Calculated properties

Calculations on In₅P₄As (#160) with DFT-PBE yield a ΔEf of -0.26 eV atom⁻¹.
With DFT-PBE, we obtain for V_Se× (site 2 of 2) in Mn₆TeSe₅ (#155) (24 atoms per supercell) (remark: doubtful) a net spin magnetic moment per cell of 0.191 Bohr magnetons and a largest on-site spin moment of 3.871 Bohr magnetons.
Calculations on InCu₃O₂ (#3) with MACE-MPA-0 (machine-learned potential) yield an average volume per atom of 15.5 A^3/atom.
Calculations on Na_Hf (site 1 of 2) in Hf₂NbTi₅Si₈ (#25) (1 in every 4 substituted) with DFT-r2SCAN yield an electronic DOS in a window of about ±0.4 eV centered on the Fermi energy of 0.529 states/eV per atom.
With rev-vdW-DF2, we obtain for a 2D sheet of GeBiSbTe₄ (#160) (2-layer) an average nearest-neighbour interatomic distance of 3.004 Å, a separation of the outermost nuclei along the surface normal of 25.15 Å and a mean spacing of neighbouring layers of 13.98 Å.
With BLYP+D3, we obtain for P_Se (next to 3 Sb) in a sheet of BiSbSe₃ (1 in every 21 substituted) (remark: doubtful) a net spin magnetic moment per cell of 0.498 Bohr magnetons and a largest on-site spin moment of 0.085 Bohr magnetons.
With DFT-r2SCAN, we obtain for a 2D sheet of NbWTe₄ (#8) (4-layer) a WF of 5.04 eV.
Calculations on a 2D sheet of WSSe (#164) (2-layer) with DFT-PBE yield an E_vac − E_VBM of 4.40 eV.
Calculations on a sheet of Ga4TeSe3 with HSE06@PBE (remark: doubtful) yield a conduction band minimum below the vacuum level of 3.55 eV.
With DFT-PBE, we obtain for CsCl-type CsI (Pm-3m) a highest Gamma-point phonon wavenumber of the calculated cell of 56.13 cm-1.
With r2SCAN+SOC, we obtain for Pb_Sb in Cu₂Sb (#129) (x_Pb = 25%) an electronic DOS in a window of about ±0.4 eV centered on the Fermi energy of 0.297 states/eV per atom.
Calculations on the (11-20) surface of Mo2N (R-3m) (4.4 Å film) with PET-OMAD-S (machine-learned potential) yield a surface energy σ of 3.10 J m-2.
With DFT-r2SCAN, we obtain for Zr substituting for Sc in ScNb3Re2 (Cm) (1 in 6) (remark: doubtful: it includes the strain energy of another functional's geometry) a substitutional energy of -0.17 eV.
With DFT-PBEsol, we obtain for Sn₂SiGe₃ (#8) (remark: without LO-TO splitting) a highest optical phonon frequency at Γ of 369 cm-1.
With LAK, we obtain for Hf₅C₃N₂ (#12) an electronic DOS in a window of about ±0.4 eV centered on the Fermi energy of 0.207 states/eV per atom.
Calculations on the (112̄0) TiSiC₂ surface (#160) (4.8 Å thin film) with DFT-PBEsol yield a surface energy σ of 2.27 J m-2.